With PBEsol, we obtain for a neutral Ca vacancy (VCa) (14-fold site) in Ca-In-Ga compound Ca$_{5}$InGa$_{2}$ in Fmmm (pure-element reservoirs, 32-atom supercell) an E$_{form}$ of 1.6 eV.
With HSE06, we obtain for the neutral S self-interstitial (S$_\text{i}$) in Sr$_{3}$SSe$_{2}$ in P-3m1 (24-atom supercell) a theoretical widest gap in the density of states around E$_{F}$ of 3.155 eV and a theoretical electronic gap between occupied and empty levels of 3.155 eV.
Calculations on Hf substituting for V in TaV2Ge6 in C222 (1 in 8) with r²SCAN yield a lattice constant a of 4.893 Å, a lattice parameter b of 8.428 Å, a c-axis lattice parameter of 6.662 Å, an average of the 10 shortest interatomic distances from the doping site of 2.795 Å and a per-atom volume change ΔV/V$_{0}$ of 1.692 %.
With r²SCAN, we obtain for the (100) surface plane of BeCd$_{3}$S$_{4}$ (beryllium cadmium sulfide) in I-42m (8.4 Å thin film) an electron affinity (EA) of 5.3 eV.
With HSE06, we obtain for S substituting for O (SO) (4-fold site) in Ca$_{2}$ZnO$_{3}$ (calcium zinc oxide) in Cmc2$_{1}$ (1-in-24 replacement) a theoretical widest gap in the density of states around E$_{F}$ of 3.531 eV and a theoretical electronic gap between occupied and empty levels of 3.531 eV.
Calculations on the (110) surface plane of W-Pd-Ag compound WPd$_{2}$Ag in P4/mmm (3.9 Å thin film) with HSE06 yield a DOS near E$_{F}$ (about ±0.2 eV) of 0.445 states/eV per atom.
Calculations on the (11-20) surface plane of SmTlSe$_{2}$ (samarium thallium selenide) in R-3m (4.2 Å thin film) with HSE06 yield a largest local magnetic moment (spin contribution) of 5.105 μ_B.
With PBEsol, we obtain for Au substituting for Co (site 3 of 3) in Mn2Fe9Co5 in P4/mmm (1 in 10) a DOS near E$_{F}$ (about ±0.4 eV) of 0.957 states/eV per atom, an electron spin polarization in an energy window around E$_{F}$ of -1.68 %, a total magnetic moment per cell of 66.48 μ_B and a largest local magnetic moment (spin contribution) of 2.604 μ_B.